crystal	space group	system	method	remark	result
elementary step Si₂H₆* → 2 SiH₃* on a NiSi(111) slab exposing both Ni and Si and precovered with 2.6 PF₃/nm²	-	1.16 nm² cell	optB88-vdW//rev-vdW-DF2	the same calculation in rev-vdW-DF2 missed its lab check on clean surfaces' barriers; the surface itself rearranges; the layer rearranges into a higher form than its reference, and a lower one may exist	forward activation barrier from the adsorbed reactant 0.85 eV; E_a of the reverse step, with the products adsorbed apart as the reference 2.35 eV
BAs (F-43m) with Zn on 3.12% of the B sites (1.1×10²¹ cm⁻³)	-	periodic array of neutral dopants, at the undoped r2SCAN lattice, no spin-orbit coupling	DFT-r2SCAN	the same calculation in HSE06 missed its lab check	calculated ΔE_g on doping (host-like band edges) -0.170 eV
reactant complex of the gas-phase protolysis MoO2(acac)2 + CH3CH(CH3)OH → MoO2(CH3CH(CH3)O)(acac) + Hacac	-	singlet; Hacac: acetylacetone (enol), acac: acetylacetonate	ωB97X-D3(BJ)	-	ΔS with respect to the free reactants at 298 K and 1 bar -175.7 J/(mol K); Hirshfeld charge of the first reactant fragment 0.07 e
amorphous In-Ga-Zn oxide (In:Ga:Zn = 1:3:6)	-	O atom (bonded to 4 Zn; 3.78 Å from the defect) at an O vacancy with one H 4.0 Å away (charge -1; as H on metal; the missing O was bonded to 2 Ga and 2 Zn; the metals nearest to the vacant site are Ga at 1.3 Å, Zn at 1.8 Å, Zn at 2.0 Å, Zn at 3.1 Å and Ga at 3.6 Å)	DFT-r2SCAN	such values missed their lab check; a learned potential made the glass; metals trap two of the electrons, and in HSE06 such forms are almost never as stable as charge +1; includes a lasting rearrangement of the glass	¹⁷O quadrupole coupling constant (C_Q) 1.87 MHz; asymmetry η_Q of the quadrupole coupling tensor 0.73
amorphous In-Ga-Zn oxide (In:Ga:Zn = 1:4:1)	-	O atom (bonded to 2 Ga and 1 Zn; 3.30 Å from the defect) at an O vacancy holding one H (charge +1; as H on metal; the missing O was bonded to 2 Ga and 1 Zn; nearest metals Ga at 1.7 Å, Ga at 2.2 Å, Zn at 2.7 Å, Ga at 2.9 Å and Ga at 3.5 Å)	DFT-r2SCAN	such values missed their lab check; a learned potential made the glass	¹⁷O quadrupole coupling constant (C_Q) 3.22 MHz; asymmetry η_Q of the quadrupole coupling tensor 0.33
(0001) surface of β-Si₃N₄ covered with NH₂ (6.0 nm⁻²) and NH (6.0 nm⁻²)	-	reaction N-W(NtBu)2(NMe2)* + NH3 + NH3 → N-W(NtBu)2(NH2)* + HNMe2 + NH3 (co-reactant's ligand exchange; following N-H* + W(NtBu)2(NMe2)2 → N-W(NtBu)2(NMe2)* + HNMe2; the grafted W is bonded to one NH of the surface), 1.50 nm² cell	r²SCAN+rVV10	this method missed its lab check on barriers; a higher saddle may lie on the way	activation energy from the adsorbed state 1.83 eV; E_TS relative to the separated reactants 1.07 eV; ΔE‡_rev (adsorbed products → TS) 0.83 eV
gaseous P(OH)	-	name: hydroxophosphorus	G0W0@ωB97X-D3(BJ)//ωB97X-D3(BJ)	not checked against measurements	electron binding energy of occupied level 1, numbered downward from the highest with degenerate levels taken together 8.7 eV; electron binding energy of occupied level 2, numbered downward from the highest with degenerate levels taken together 9.3 eV; electron binding energy of occupied level 3, numbered downward from the highest with degenerate levels taken together 12.8 eV; electron binding energy of occupied level 4, numbered downward from the highest with degenerate levels taken together 13.4 eV; electron binding energy of occupied level 5, numbered downward from the highest with degenerate levels taken together 14.1 eV; electron binding energy of occupied level 6, numbered downward from the highest with degenerate levels taken together 14.3 eV
the reaction 5 Ti(C6H6)2(g) + 6 Si2Cl6(g) → Ti5Si3(s) + 10 C6H6(g) + 9 SiCl4(g)	-	-	rev-vdW-DF2	this method missed its lab check, putting depositions too far uphill	reaction energy without zero-point or thermal corrections -6.16 eV; Gibbs reaction energy at 200 °C, all gases at 1 bar each -10.97 eV; Gibbs reaction energy at 300 °C, all gases at 1 bar each -11.94 eV; Gibbs reaction energy at 400 °C, all gases at 1 bar each -12.89 eV
Ge(110):H with one H per top Ge	-	etch step (*Ge)(*GeH)2GeCl + Cl(g) → (*GeH)2GeCl2 + *Ge• (Cl• breaking the Ge-Ge back bond), 1.36 nm² cell	HSE06-D3(BJ)//r²SCAN+rVV10 with a ωB97M-V cluster correction	not checked against measurements; without the halogen atom's spin-orbit coupling	reaction energy with the separated reactants as the zero of energy -1.60 eV
homogeneous gas reaction in which NbH₂Cl₃ and BH₃ swap ligands to yield NbH₃Cl₂ and BH₂Cl	-	-	collision-limit rate theory on PW6B95-D3(BJ)//ωB97X-D3(BJ)	not checked against measurements; no saddle was found, and the real rate may be far lower; the pair may be trapped as a complex	upper bound on log10(k_∞/cm³ molecule⁻¹ s⁻¹) at 100 °C -13.3; upper bound on log10(k_∞/cm³ molecule⁻¹ s⁻¹) at 200 °C -12.4; upper bound on log10(k_∞/cm³ molecule⁻¹ s⁻¹) at 300 °C -11.7; upper bound on log10(k_∞/cm³ molecule⁻¹ s⁻¹) at 400 °C -11.2
borophosphosilicate glass with three B and two P to 14 Si (modelled as Si28B6P4O75)	-	reaction B-O + HBr → B-Br + H-O of one molecule with one B-O bond, at one 1.35 Å bond picked for a low product, with the attacked B bonded to 3 O, and the leaving O to 1 B and 1 Si at an angle of 134° to the bond	rev-vdW-DF2 on r²SCAN+rVV10 geometries	the same calculation in r2SCAN+rVV10 missed its lab check on reaction energies; the glass is a bond-switching model; the attacked bond doesn't fully break	energy of the product minus that of the free molecule plus the empty glass -0.21 eV
zincblende indium phosphide	-	Si_P, charge 0, spin 1/2, about Cs symmetry, nucleus: In with 3 P at 2.54 to 2.56 Å and 1 Si at 2.65 Å, 2.65 Å from the atom with the most spin	DD-PBE0 on HSE06 geometries	sensitive to the k-mesh; rough, as it's sensitive to the k-mesh; the isotropic part lacks core polarization	¹¹⁵In isotropic hyperfine constant -5.87 MHz; axial hyperfine parameter b for indium-115 (with A∥ = a + 2b) 45.7 MHz
low-cristobalite SiO₂(101) with 4.9 single silanol groups per square nanometre	-	reaction O-WCl4* + NH3 → O-WCl3(NH2)* + HCl (co-reactant's ligand exchange; following O-H* + WCl5 → O-WCl4* + HCl; the grafted W is bonded to one O and one OH of the surface), 1.63 nm² cell	r²SCAN+rVV10	the saddle may be that of another motion	d(H–Cl) at the TS (bond formed) 1.31 angstrom; d(W–N) at the TS (bond formed) 1.94 angstrom; transition-state interatomic distance of the N–H bond broken in the reaction 1.97 angstrom; transition-state interatomic distance of the W–Cl bond broken in the reaction 4.46 angstrom; lower bound on the imaginary frequency of the transition state 145 cm-1
alpha-alumina	-	nearest-neighbor C_O–C_O pair, charge -1, spin 1/2, about C1 symmetry, nucleus: O with 4 Al at 1.87 to 1.93 Å, 2.81 Å from the atom with the most spin	PBEsol on HSE06 geometries	-	¹⁷O isotropic hyperfine coupling constant -10.9 MHz; anisotropic ¹⁷O hyperfine coupling constant b (A∥ = a + 2b) -2.75 MHz; ¹⁷O quadrupolar coupling constant C_Q 2.05 MHz; local spin population from Voronoi analysis 0.018 electrons
gaseous BCl2(iPr-amd)	-	name: dichloro(N,N'-diisopropylacetamidinato)borane	binary-encounter-Bethe (BEB) theory on Hartree-Fock orbitals with an ωB97M-V threshold	not checked against measurements	Maxwellian EII rate coefficient at kT_e = 2 eV 6.3e-16 m³/s; Maxwellian EII rate coefficient at kT_e = 3 eV 5.2e-15 m³/s; Maxwellian EII rate coefficient at kT_e = 5 eV 3.6e-14 m³/s; Maxwellian EII rate coefficient at kT_e = 10 eV 2e-13 m³/s
amorphous In-Ga-Zn-O (In:Ga:Zn = 4:1:1)	-	O atom (bonded to 3 In and 1 Ga; 2.75 Å from the defect) at interstitial H (charge +1; as a hydroxyl; nearest metals In at 2.5 Å, In at 2.6 Å, In at 2.6 Å, In at 2.7 Å and Ga at 2.8 Å)	DFT-r2SCAN	such values missed their lab check; a learned potential made the glass	¹⁷O quadrupole coupling constant (C_Q) -2.29 MHz; asymmetry η_Q of the quadrupole coupling tensor 0.62
gaseous Ir(acac)(cod)	-	name: (acetylacetonato)(1,5-cyclooctadiene)iridium	G0W0@ωB97X-D3(BJ)//ωB97X-D3(BJ)	not checked against measurements	electron binding energy of occupied level 13, numbered downward from the highest with degenerate levels taken together 12.5 eV; electron binding energy of occupied level 14, numbered downward from the highest with degenerate levels taken together 12.5 eV; electron binding energy of occupied level 15, numbered downward from the highest with degenerate levels taken together 13.1 eV; electron binding energy of occupied level 16, numbered downward from the highest with degenerate levels taken together 13.5 eV; electron binding energy of occupied level 17, numbered downward from the highest with degenerate levels taken together 13.8 eV; electron binding energy of occupied level 18, numbered downward from the highest with degenerate levels taken together 14.2 eV
the aqueous cleavage of the Zr-O bond of Zr(OH)3-OZr(OH)3 (a cluster model of ZrO2) by oxalic acid	-	3 further explicit waters, etchant at 1 mol/L, a path on which the metal first binds the new group	ωB97M-V/SMD//B3LYP-D4	this method missed its lab check; in ωB97M-V/SMD it lies below a neighboring minimum, so is no barrier from that side; includes the metal's uptake of water; the metal may hold too few waters; forms with a further bridge, which can be much lower, were left out	free energy of the Zr–O bond-forming transition state TS1 relative to the isolated reactants at 25 °C -91.6 kJ mol⁻¹
monoclinic hafnium oxide	P2₁/c	nearest-neighbor Y_Hf–Liᵢ pair, charge -1, spin 1/2, about C1 symmetry, nucleus: Hf with 7 O at 2.04 to 2.26 Å, 3.64 Å from the atom with the most spin	PBEsol on HSE06 geometries	hardly checked against measurements for such a metal; this charge is never the stable one; the orbital term is left out, and may be large; the isotropic part lacks core polarization	isotropic component of the ¹⁷⁷Hf hyperfine tensor 11.3 MHz; ¹⁷⁷Hf anisotropic hyperfine parameter b (A∥ = a + 2b) -0.41 MHz
3C-silicon carbide	F4̄3m	nearest-neighbor B_C–B_C pair, 3C polytype, charge -1, spin 1/2, about C2v symmetry, nucleus: Si with 3 C at 1.89 to 1.91 Å and 1 B at 1.96 Å, 1.96 Å from the atom with the most spin, mean of 2 alike	PBEsol on HSE06 geometries	-	local spin population from Voronoi analysis 0.059 electrons
AlAs	F-43m	recoiling As atom, bonded to 4 Al, 144-atom cell at 0 K, kicked about 3° off [-1-1-1], 3° from pointing at a bonded neighbour, on a line that passes 0.1 Å from the Al atom 2.5 Å ahead, one trajectory after a recoil of 11.9 eV	RPBE on r²SCAN geometries	not checked against measurements	maximum potential energy along the trajectory relative to the perfect crystal 8.24 eV
sublimation Ga3(CH2SiMe3)6(N3)3(s) → Ga3(CH2SiMe3)6(N3)3(g) (CH2SiMe3 has SMILES C[Si](C)(C)[CH2-])	-	molecular crystal, space group P-1, 2 formula units per primitive cell	PBE0-D4//rev-vdW-DF2	the same calculation in rev-vdW-DF2 missed its lab check on differences between like compounds	magnitude of the static lattice energy (vibrations neglected) 158.1 kJ mol⁻¹; sublimation enthalpy at 298 K from the static energy with a −2RT correction 153.1 kJ mol⁻¹; D4 contribution to ΔE_sub (static) 186.2 kJ mol⁻¹
fifth transition state in the aqueous oxidation of the Ge-Si bond of GeH(OH)2-SiH3 (a cluster model of SiGe) by H2O2 with F⁻	-	3 further explicit waters, etchant at 1 mol/L, its parts already together, multistep oxidation; at this point: Ge-O forms, O-O breaks and 2 H transfers	B3LYP-D4/C-PCM	-	Ge–Si(leaving group) distance 2.891 angstrom; magnitude of the imaginary wavenumber 174 cm-1; incipient Ge–O bond length 2.519 angstrom; entering group–reaction centre–leaving group angle 36 °
cadmium telluride	F4̄3m	in shear on (001) along [100], other stresses relaxed	DFT-r2SCAN	-	true shear stress at a shear strain of 1.4% 0.28 GPa; true shear stress at a shear strain of 3.5% 0.70 GPa; true shear stress at a shear strain of 7% 1.40 GPa; true shear stress at a shear strain of 10.5% 2.10 GPa; true shear stress at a shear strain of 14% 2.80 GPa; true shear stress at a shear strain of 17.5% 3.48 GPa
S at the symmetric [12̄10] tilt grain boundary with (202̄1) boundary plane in hcp Ru	-	substituting for Ru 1.2 Å from the boundary plane, one solute atom per 0.72 nm²	DFT-r2SCAN	this method missed its lab check	impurity segregation energy with respect to the substitutional position in bulk Ru (negative = attractive) -1.59 eV
clean Cu(111) surface	-	reacted BI3 (split into BI (on Cu) and 2 × I (on Cu)), coverage 1.14 per nm²	r²SCAN on r²SCAN+rVV10 geometries	other products may be lower	post-adsorption work function φ 4.68 eV
the aqueous oxidation of the Si-Si bond of SiH(OH)2-SiH3 (a cluster model of silicon) by H2O2 with F⁻	-	3 further explicit waters, etchant at 1 mol/L, its parts already together, multistep oxidation	B3LYP-D4/C-PCM	this method missed its lab check	free-energy increase ΔG at 25 °C between the two states identified by ωB97M-V as setting the barrier 57.5 kJ mol⁻¹
reactant complex of the gas-phase oxidative addition Ru(CH3)Cp(CO) + CH3OH → RuH(CH3O)(CH3)Cp(CO)	-	singlet	r²SCAN-D4//ωB97X-D3(BJ)	not checked against measurements	enthalpy minus the summed enthalpies of the isolated reactants, all at 298 K -77.4 kJ mol⁻¹
Tb-doped antipolar orthorhombic Pbca HfO₂ with 12.5% Tb on the cation sites and 3.12% charge-compensating O vacancies on the O sites	-	stress-free, one quasi-random Hf28Tb4O62 cell	DFT-PBEsol	not checked against measurements	energy above the polar orthorhombic phase (Pca2_1) -2.4 meV per formula unit
trinickel silicide	Pm3̄m	one Cl atom captured by the Si monovacancy, Cl next to 12 Ni	DFT-r2SCAN	-	Bader charge on Cl -0.58 e; Cl Bader volume 13.9 Å3
Ti on the Si site at the tetragonal MoSi₂(110)/Si-terminated 3C-SiC(111) coincidence interface	-	one solute atom per 0.71 nm², matched at 4:9 surface cells, rotated by 0.1°, SiC strained by -2% and -2.3%	RPBE	the same calculation in r2SCAN missed its lab check; an idealized interface, with no sites tried inside the SiC	Rice-Wang embrittlement energy per solute atom, signed negative for embrittlers and positive for cohesion enhancers, solute ending up on the MoSi₂ fracture surface 0.54 eV
B1 magnesium oxide	-	Os_Mg, net spin 0 μB at charge 0 and 1 μB at charge -1	DFT-r2SCAN	-	mass-weighted atomic displacement between the relaxed 0 and -1 charge states 2.07 amu^½ Å; maximum atomic displacement between charge states 0 and -1 0.26 angstrom